First-principles data

DFT-LDA predicts that a film, in (010) orientation, of CoCuSi<sub>2</sub> (around 12 Å in thickness, indices relative to the ordered structure's axes, outermost Cu exchanged for Au) has a density of states within about 0.2 eV of the Fermi energy of 0.531 states/eV per atom.

GGA-PBE gives Mo4Re [C2/m] a density of states within about 0.2 eV of the Fermi energy of 0.820 states/eV per atom.

GGA-PBEsol gives a film, in (110) orientation, of ordered Ta<sub>0.5</sub>Nb<sub>0.5</sub>C (approximately 11 Å thick, {100} in cubic notation, with hafnium replacing the outermost niobium) (remark: doubtful) a density of states within about 0.2 eV of the Fermi energy of 0.341 states/eV per atom.

r²SCAN predicts that Co2Cu [I4/mmm] has a density of states within about 0.2 eV of the Fermi energy of 0.759 states/eV per atom, a mean carrier speed at the Fermi energy of 4.249 10⁵ m/s, a spin polarisation of the electronic states near the Fermi level of -62.21 % and a maximum local spin moment of 1.891 μ_B.

GGA-PBE predicts that the ordered W<sub>0.6</sub>Mo<sub>0.4</sub>(010) surface [#69] (4.5 Å thin film) has a density of states within about 0.2 eV of the Fermi energy of 1.062 states/eV per atom.

GGA-PBEsol predicts that WGeSi [#107] has a density of states within about 0.2 eV of the Fermi energy of 0.158 states/eV per atom, a mean carrier speed at the Fermi energy of 5.020 10⁵ m/s, a VRH shear modulus G of 167.5 GPa, a Young's modulus (Voigt–Reuss–Hill average) of 397.9 GPa, a second-order elastic constant C<sub>11</sub> of 385.6 GPa and a second-order elastic constant C<sub>12</sub> of 137.2 GPa.

revPBE predicts that a (001) film of AuO2 (about 7 Å thick, with Sb for the outermost Au) has a density of states within about 0.2 eV of the Fermi energy of 0.271 states/eV per atom.

DFT-LDA gives the RuWO<sub>5</sub>(010) surface [#38] (5.9 Å thin film) a density of states within about 0.2 eV of the Fermi energy of 0.474 states/eV per atom.

WC predicts that the GeSi<sub>2</sub>C<sub>2</sub>Sn(100) surface [#119] (6.9 Å thin film) has a density of states within about 0.2 eV of the Fermi energy of 0.249 states/eV per atom.

GGA-PBEsol predicts that TiSnSe<sub>4</sub> [#12] has a density of states within about 0.2 eV of the Fermi energy of 0.350 states/eV per atom.

r²SCAN predicts that the MoRuGe<sub>2</sub>(100) surface [#4] (14.7 Å thin film) has a density of states within about 0.2 eV of the Fermi energy of 0.674 states/eV per atom.

GGA-PBEsol predicts that the Na<sub>6</sub>ZnGe<sub>2</sub>(010) surface [#12] (10.4 Å thin film) has a density of states within about 0.2 eV of the Fermi energy of 0.214 states/eV per atom.